Computed values

We ran r2SCAN on SiGe in P3m1 and found that its a-axis length is 3.906 angstrom and its c-axis lattice parameter is 6.452 angstrom.

When Ta4CoP in P4/mcc is calculated with BEEF-vdW, the density of states N(E) averaged over approximately E_F ± 0.4 eV is 0.734 states/eV per atom.

When TaPt2SSe5 in Cm is calculated with r2SCAN+D3(BJ), the density of states N(E) averaged over approximately E_F ± 0.4 eV is 0.433 states/eV per atom.

We ran PBEsol on a Fe dopant on a Co site (8-fold site) in Co5Si3 in P6_3/mcm (1 in 20) and found that its ΔE_sub is 0.12 eV.

When Ni3In in Pm-3m is calculated with PBEsol, the magnetization M is 0.17 μ_B/atom.

When Cs2MgI4(100) in I4/mmm (11.6 Å film) is calculated with r2SCAN, the calculated electronic band gap is 3.10 eV.

We ran AM05 on an Au dopant on a Cu site in MgCu2SiSe4 in Pmn2_1 (1 in 8) and found that its calculated largest spacing between adjacent energy levels near the Fermi level is 0.956 eV and its calculated ε(lowest unoccupied) − ε(highest occupied) is 0.956 eV.

We ran rVV10 on Hf3Zr2S2Se8 in Cm and found that its formation energy per atom is -1.37 eV per atom.

We ran AM05 on YRhSb(110) in F-43m (6.9 Å film) and found that its calculated electronic band gap is 0.00 eV.

When Be2Hg8Se6TeS3 in C2 is calculated with PBEsol, the formation energy per atom is -0.25 eV per atom.

When the (11-20) surface of Ba2NiCu in R3m (8.6 Å film) is calculated with HSE06, the calculated electronic band gap is 0.00 eV.

We ran r2SCAN on a neutral Pd vacancy defect (site 4 of 4) in Pd9AuSn2 in P4/mmm (24-atom cell, from the pure elements) and found that its formation enthalpy is 0.97 eV.

We ran SCAN+rVV10 on the (100) surface of SrMgSn in Pnma (12.1 Å film) (remark: doubtful: it includes the strain energy of another functional's geometry) and found that its surface energy σ is 1.08 J/m^2.

When a sheet of In3GaSe4 in Pm (1 layer) is calculated with LDA (remark: doubtful), the directional harmonic mean hole mass ⟨1/m_h*⟩⁻¹ is 5.014 mₑ.

When neutral N at an interstitial site in Hf2Te3 in R-3 (30-atom cell, Te-rich) is calculated with r2SCAN (remark: doubtful), the formation enthalpy is -0.64 eV.

When InCu3O2 in Ibam is calculated with PBEsol, the formation energy per atom is -0.40 eV per atom.

We ran HSE06 on a (100) thin film of SrMgAg (about 9 Å thick (on the ordered crystal's own axes)) and found that its calculated electronic band gap is 0.00 eV.

We ran r2SCAN on a Sc dopant on an Y site (next to 1 Ni and 6 Pt) in Y3Pt2Ni in P2_1/m (1 in 12) and found that its a-axis length is 5.503 angstrom, its b-axis lattice constant is 4.377 angstrom, its c-axis lattice parameter is 10.66 angstrom, its average distance from the impurity site to the 7 nearest atoms is 2.868 angstrom and its relative change in volume per atom is -1.411 %.

When PuCu2Si2 in I4/mmm is calculated with r2SCAN (remark: not the ground state), the calculated electronic band gap is 0.00 eV.

When Mn2Co4AlSn in C2/m is calculated with LDA, the density of states N(E) averaged over approximately E_F ± 0.4 eV is 0.598 states/eV per atom, the spin polarisation of the electronic states near the Fermi level is 51.97 % and the maximum spin magnetic moment on a single atom is 2.732 μ_B.

We ran r2SCAN on neutral antisite Sb on the In sublattice (site 6 of 6) in In6P2AsSb3 in Pm (24-atom cell) and found that its mean outward relaxation of the nearest neighbours around the defect is 0.098 angstrom and its greatest distance moved by any host atom is 0.350 angstrom.

We ran r2SCAN+SOC on Y2CuGa(110) in P4/mmm (4.9 Å film) and found that its surface energy σ is 1.14 J/m^2.

We ran PBEsol on InGa3Al8As12 in Cm and found that its directional harmonic mean hole mass ⟨1/m_h*⟩⁻¹ is 0.180 mₑ and its InAl2As3–GaAl2As3 mixing energy (Imm2 endmembers as reference) is 1.597 meV per atom.

We ran PET-OMat-S+D3(BJ) (machine-learned potential) on ZrBrCl in P2_1/m (remark: without LO-TO splitting) and found that its highest Γ-point phonon frequency is 320 1/cm.